DFT results

1. ordered MgS0.6Te0.4 (space group No. 44): r2SCAN effective mass of electrons 0.25 m_e
2. intermetallic CaTi2Ir2 (space group No. 139): HSE06 atomic volume 19.3 A^3/atom
3. ordered Sn0.375Si0.125Ge0.5 (space group No. 8): r2SCAN lowest optical-branch frequency at the BZ center (negative for an imaginary mode) 38.81 cm-1
4. As2Ga2In2PSb (space group No. 6): HSE06 calculated minimum direct energy gap 0.535 eV, harmonic mean of the directional hole effective masses 0.096 m_e